DFT results

gaseous TiCp(NMe2)3⁺, doublet, cation of: (cyclopentadienyl)tris(dimethylamido)titanium
functional: ωB97X-D3(BJ)
smallest N-Ti-N angle: 102 degrees
largest N-Ti-N angle: 109 degrees